Computed values

| Crystal | Space group | Case | Theory | Remark | Result |
|---|---|---|---|---|---|
| monoclinic Zr3GeO8 | C2/m, #12 | lattice fixed to that of Sn3GeO8 | PBE | - | nearest-neighbor distance averaged over all atoms 1.983 angstrom; average Zr-site bond length (6 nearest neighbors) 2.093 angstrom |
| hexagonal tantalum phosphide (TaP) | P-6m2, #187 | lattice fixed to that of MoP | PBEsol | - | nearest-neighbor distance averaged over all atoms 2.438 angstrom; average Ta-site bond length (6 nearest neighbors) 2.438 angstrom |
| orthorhombic gold nitride (AuN2) | Fmmm, #69 | lattice fixed to that of AuO2 | r2SCAN+rVV10 | - | nearest-neighbor distance averaged over all atoms 1.978 angstrom; average N-site bond length (2 nearest neighbors) 1.978 angstrom |
| W2TeO9 | Cmmm | -3.6% uniaxial strain along [001], other dimensions held | PBEsol | - | nearest-neighbor distance averaged over all atoms 1.870 angstrom; shortest O–X distance (X in the first shell) 1.834 angstrom; distance from oxygen to the furthest atom in its first coordination sphere 1.910 angstrom |
| aluminum nitride (AlN) | - | (0001)-plane biaxial strain: +2%, cell clamped out of plane | PBE | - | nearest-neighbor distance averaged over all atoms 1.931 angstrom; shortest N–X distance (X in the first shell) 1.931 angstrom; distance from nitrogen to the furthest atom in its first coordination sphere 1.934 angstrom |
| monoclinic Pd-Au-Sn-Bi compound PdAuSn6Bi2 | P2, #3 | (100)-plane biaxial strain: +2.4%, cell clamped out of plane | PBEsol | - | nearest-neighbor distance averaged over all atoms 2.854 angstrom; shortest Pd–X distance (X in the first shell) 2.805 angstrom; distance from palladium to the furthest atom in its first coordination sphere 2.910 angstrom |
| trigonal cadmium sulfide (CdS) | P3221, #154 | - | rev-vdW-DF2 | doubtful | nearest-neighbor distance averaged over all atoms 2.568 angstrom; unit-cell parameter a 3.922 angstrom; average Cd-site bond length (2 nearest neighbors) 2.568 angstrom |
| orthorhombic GeSi3O8 | Immm, #71 | uniaxially strained by -4.5% along [010], zero transverse strain | PBEsol | - | nearest-neighbor distance averaged over all atoms 1.751 angstrom; shortest Si–X distance (X in the first shell) 1.718 angstrom; distance from silicon to the furthest atom in its first coordination sphere 1.857 angstrom |
| cubic iron carbide (Fe4C) | Pm-3m, #221 | lattice fixed to that of V4C | PBE | - | nearest-neighbor distance averaged over all atoms 2.149 angstrom; average Fe-site bond length (first coordination sphere) 2.533 angstrom |
| bismuth indium sulfide (BiInS3) | - | two-dimensional crystal | PBEsol | - | nearest-neighbor distance averaged over all atoms 2.656 angstrom; thickness excluding van der Waals radii 6.267 angstrom; unit-cell parameter a 3.889 angstrom; average S-site bond length (first coordination sphere) 2.747 angstrom |
| trigonal scandium indium nitride (Sc2InN3) | P-3m1, #164 | shear strain of +2.4% between the [0001] and [1-100] directions | PBE | - | nearest-neighbor distance averaged over all atoms 2.258 angstrom; shortest N–X distance (X in the first shell) 2.231 angstrom; distance from nitrogen to the furthest atom in its first coordination sphere 2.353 angstrom |
| GeSb2S2Te2 | - | two-dimensional crystal, +1.6% in-plane biaxial strain | rVV10 | - | nearest-neighbor distance averaged over all atoms 2.850 angstrom; thickness excluding van der Waals radii 10.78 angstrom; shortest Sb–X distance (X in the first shell) 2.741 angstrom; distance from antimony to the furthest atom in its first coordination sphere 3.216 angstrom |
| tetragonal strontium cerium palladium oxide (SrCePdO4) | I4mm, #107 | lattice fixed to that of SrCeNiO4 | PBE | - | nearest-neighbor distance averaged over all atoms 2.070 angstrom; average Pd-site bond length (5 nearest neighbors) 2.016 angstrom |
| Ti2CN | R-3m | on the lattice of Zr2CN | PBEsol | - | nearest-neighbor distance averaged over all atoms 2.299 angstrom; average Ti-site bond length (6 nearest neighbors) 2.307 angstrom |
| rhombohedral cobalt nickel silicide (CoNi4Si10) | R-3m, #166 | (0001)-plane biaxial strain: +2.4%, cell clamped out of plane | LDA | - | nearest-neighbor distance averaged over all atoms 2.318 angstrom; shortest Ni–X distance (X in the first shell) 2.315 angstrom; distance from nickel to the furthest atom in its first coordination sphere 2.374 angstrom |
| tetragonal Hf2CN | P4/mmm, #123 | (001)-plane biaxial strain: -2.4%, cell clamped out of plane | PBEsol | - | nearest-neighbor distance averaged over all atoms 2.220 angstrom; shortest N–X distance (X in the first shell) 2.220 angstrom; distance from nitrogen to the furthest atom in its first coordination sphere 2.273 angstrom |
| monoclinic Ga2PAs | Cm, #8 | (001)-plane biaxial strain: +4.5%, cell clamped out of plane | PBE | - | nearest-neighbor distance averaged over all atoms 2.469 angstrom; shortest As–X distance (X in the first shell) 2.523 angstrom; distance from arsenic to the furthest atom in its first coordination sphere 2.574 angstrom |
| zirconium molybdenum oxide (ZrMo2O8) | - | two-dimensional crystal, +0.5% in-plane biaxial strain | r²SCAN | - | nearest-neighbor distance averaged over all atoms 1.784 angstrom; thickness excluding van der Waals radii 6.897 angstrom; shortest Mo–X distance (X in the first shell) 1.683 angstrom; distance from molybdenum to the furthest atom in its first coordination sphere 1.802 angstrom |
| trigonal Sn2SeCTe5 | P3m1, #156 | lattice fixed to that of Ge2SeCTe5 | rev-vdW-DF2 | - | nearest-neighbor distance averaged over all atoms 2.804 angstrom |
| tetragonal barium lead hafnium oxide (BaPbHf2O6) | P4/mmm, #123 | (001)-plane biaxial strain: +1.6%, cell clamped out of plane | PBEsol | - | nearest-neighbor distance averaged over all atoms 2.250 angstrom; shortest O–X distance (X in the first shell) 2.042 angstrom; distance from oxygen to the furthest atom in its first coordination sphere 2.099 angstrom |
| SnSSe | - | two-dimensional crystal, uniaxially strained by +2.4% along a shortest lattice vector | r²SCAN | - | nearest-neighbor distance averaged over all atoms 2.613 angstrom; thickness excluding van der Waals radii 3.014 angstrom; shortest S–X distance (X in the first shell) 2.581 angstrom; distance from sulfur to the furthest atom in its first coordination sphere 2.629 angstrom; in-plane strain perpendicular to the loading direction -0.623 % |
| tetragonal barium tin titanium oxide (Ba2SnTiO6) | P4/mmm, #123 | shear strain of +4.5% between the [100] and [001] directions | PBE | - | nearest-neighbor distance averaged over all atoms 2.189 angstrom; shortest O–X distance (X in the first shell) 1.995 angstrom; distance from oxygen to the furthest atom in its first coordination sphere 2.109 angstrom |
| MgZn2O3 | P3m1 | -3% biaxial strain in the (0001) plane, other dimensions held | PBEsol | - | nearest-neighbor distance averaged over all atoms 1.930 angstrom; shortest Zn–X distance (X in the first shell) 1.933 angstrom; distance from zinc to the furthest atom in its first coordination sphere 1.942 angstrom |
| VTiCN | P4/mmm | +1.2% shear strain between [001] and [110] | LDA | - | nearest-neighbor distance averaged over all atoms 2.053 angstrom; shortest Ti–X distance (X in the first shell) 2.053 angstrom; distance from titanium to the furthest atom in its first coordination sphere 2.081 angstrom |
| tin sulfide (SnS2) | - | two-dimensional crystal, +1.5% in-plane biaxial strain | PBE | - | nearest-neighbor distance averaged over all atoms 2.613 angstrom; thickness excluding van der Waals radii 2.920 angstrom; shortest Sn–X distance (X in the first shell) 2.613 angstrom; distance from tin to the furthest atom in its first coordination sphere 2.613 angstrom |
| Ge2InGaTe5 | P3m1 | +2% biaxial strain in the (0001) plane, other dimensions held | rev-vdW-DF2 | - | nearest-neighbor distance averaged over all atoms 2.915 angstrom; shortest Ge–X distance (X in the first shell) 2.934 angstrom; distance from germanium to the furthest atom in its first coordination sphere 3.051 angstrom |
| monoclinic lithium manganese cobalt oxide (Li7Mn4CoO12) | C2, #5 | (001)-plane biaxial strain: +2%, cell clamped out of plane | PBEsol | not the ground state | nearest-neighbor distance averaged over all atoms 1.958 angstrom; shortest Li–X distance (X in the first shell) 2.013 angstrom; distance from lithium to the furthest atom in its first coordination sphere 2.255 angstrom |
| cubic rubidium sulfide (Rb2S) | Fm-3m, #225 | lattice fixed to that of K2S | PBE | - | nearest-neighbor distance averaged over all atoms 3.233 angstrom; average Rb-site bond length (4 nearest neighbors) 3.233 angstrom |
| trigonal Si6O | P-31c, #163 | lattice fixed to that of Ge6O | PBEsol | - | nearest-neighbor distance averaged over all atoms 2.412 angstrom; average Si-site bond length (first coordination sphere) 2.412 angstrom |
| 2H-MoTe2 | P63/mmc | +2% uniaxial strain along [11-20], other dimensions held | r2SCAN+rVV10 | - | nearest-neighbor distance averaged over all atoms 2.723 angstrom; shortest Mo–X distance (X in the first shell) 2.723 angstrom; distance from molybdenum to the furthest atom in its first coordination sphere 2.736 angstrom |
| cubic aluminum sulfide (Al3S4) | Fd-3m, #227 | shear strain of +3.38% between the [001] and [110] directions | PBEsol | - | nearest-neighbor distance averaged over all atoms 2.329 angstrom; shortest Al–X distance (X in the first shell) 2.290 angstrom; distance from aluminum to the furthest atom in its first coordination sphere 2.439 angstrom |
| A15 Cr3Ir | - | uniaxially strained by +1.6% along [110], zero transverse strain | r²SCAN | - | nearest-neighbor distance averaged over all atoms 2.371 angstrom; shortest Cr–X distance (X in the first shell) 2.301 angstrom; distance from chromium to the furthest atom in its first coordination sphere 2.865 angstrom |